{"formula": "amorphous InGaZnO4 (cooled at 3 K/ps)", "case": "Ga atom (bonded to 4 O; 2.85 Å from the defect) at an O vacancy holding two H (charge 0; as two H on metals; the missing O was bonded to 2 In and 1 Zn; nearest metals In at 2.0 Å, In at 2.1 Å, Zn at 2.2 Å, Ga at 2.9 Å and Zn at 3.3 Å)", "xc": "r2SCAN meta-GGA", "remark": "not checked against measurements; a learned potential made the glass; with the core hole its sign may differ", "initial-state Ga 1s binding energy relative to the average for gallium in the defect-free film [eV]": 0.01, "initial-state Ga 1s core-level binding energy shift relative to the same atom in the defect-free structure [eV]": 0.01}
{"formula": "amorphous Ga2O3", "case": "Ga atom (neighbours O at 1.87, 1.88, 2.09 and 2.10 Å; H at 1.62 Å; nearest metal Ga at 3.03 Å; 1.62 Å from the defect) at an O vacancy holding two H (charge 0; as two H on metals; the missing O was bonded to 3 Ga; nearest metals Ga at 1.8 Å, Ga at 1.8 Å, Ga at 2.5 Å, Ga at 3.1 Å and Ga at 3.5 Å)", "xc": "r2SCAN meta-GGA", "remark": "not checked against measurements; a learned potential made the glass; with the core hole its sign may differ", "initial-state Ga 1s binding energy relative to the average for gallium in the defect-free film [eV]": 0.83, "initial-state Ga 1s core-level binding energy shift relative to the same atom in the defect-free structure [eV]": 0.41}